Simulation summary

Crystal & Symmetry & Case & Theory & Remark & Electron effective mass [mₑ] \\
\hline
orthorhombic lithium thioindate & Pmn2$_{1}$, no. 31 & - & hybrid DFT (HSE06) & - & 0.30 \\
InGa2BPN3 & Cm & - & HISS & - & 0.26 \\
tetragonal Cu1 Ga1 Hg2 Se4 & I-4, no. 82 & - & hybrid DFT (HSE06) & - & 0.04 \\
triclinic As1 Cd1 P3 Sn2 Zn1 & P1, no. 1 & - & DFT (PBEsol) & - & 0.03 \\
monoclinic Ag1 La1 Se4 Sr2 & P2/m, no. 10 & - & r2SCAN+SOC & - & 0.51 \\
triclinic Ag1 Al1 C1 Cl4 O1 & P-1, no. 2 & - & r2SCAN-L & doubtful & 5.66 \\
tetragonal N4 Te1 Zn3 & I-42m, no. 121 & - & DFT (PBEsol) & - & 0.05 \\
Hf2SnS2Se4 & P3m1 & - & MS1 & - & 0.45 \\
trigonal Al1 Na1 S2 & P-3m1, no. 164 & - & DFT (LDA) & - & 0.46 \\
KRb3Sr4As4 & I4mm & - & DFT (r2SCAN) & - & 0.25 \\
orthorhombic Al1 Ga2 N4 Y1 & Pmm2, no. 25 & - & rVV10 & - & 0.22 \\
monoclinic Cs1 H5 Na4 & C2/m, no. 12 & - & DFT (r2SCAN) & - & 0.79 \\
tetragonal As1 Cd4 Cs1 P2 & P4/mmm, no. 123 & - & SG4 & doubtful & 0.33 \\
monoclinic S3 Se5 Sn4 & Cm, no. 8 & - & hybrid DFT (HSE06) & - & 0.35 \\
K6S2Se & I4/mmm & - & mTASK & doubtful & 0.98 \\
tetragonal Ba1 H6 Mg2 & P4/mmm, no. 123 & - & vdW-DF-C09 & - & 0.36 \\
MgSiO3 & Pmma & - & PBEsol+D3(BJ) & - & 0.40 \\
monoclinic Bi1 La1 Rb2 S3 Te1 & Pm, no. 6 & - & DFT (PBEsol) & doubtful & 0.33 \\
triclinic Al1 In1 Na2 S3 Se1 & P1, no. 1 & - & TASK & - & 0.61 \\
Zn4Se2STe & Cm & - & DFT (r2SCAN) & - & 0.15 \\
monoclinic La1 Se6 Tl3 Y2 & C2/m, no. 12 & - & DFT (PBEsol) & doubtful & 0.85 \\
orthorhombic Hg1 Mg1 S2 & Pmn2$_{1}$, no. 31 & - & LDA+SOC & - & 0.15 \\
monoclinic Hg2 Pb4 S3 Se2 Te1 & C2, no. 5 & - & WC & - & 0.27 \\
tetragonal magnesium orthogermanate & I-42d, no. 122 & - & DFT (r2SCAN) & - & 0.37 \\
trigonal Li6 N1 P1 & P-3m1, no. 164 & 2 + 2 superlattice & PBEsol+D3(BJ) & - & 0.29 \\
cubic barium yttrium oxide & Fd-3m, no. 227 & - & LDA (VWN) & - & 0.44 \\
monoclinic Bi1 In1 Se1 & P2$_{1}$/m, no. 11 & - & v2-sregTM & - & 0.13 \\
rhombohedral scandium(III) telluride & R-3c, no. 167 & - & AM05 & doubtful: the gap is so narrow that the bands may be inverted & 0.61 \\
triclinic Au1 O8 Rb1 S1 Se1 & P1, no. 1 & - & DFT (r2SCAN) & doubtful & 4.08 \\
Rb4HICl2 & Cmmm & - & DFT (r2SCAN) & doubtful & 0.85 \\
trigonal Bi1 Ge1 In1 S1 & P3m1, no. 156 & - & PBEsol+D3(BJ) & doubtful & 0.52 \\
tetragonal Ga1 Li2 Sc1 Se4 & I-4, no. 82 & - & vdW-DF3-opt1 & - & 0.71 \\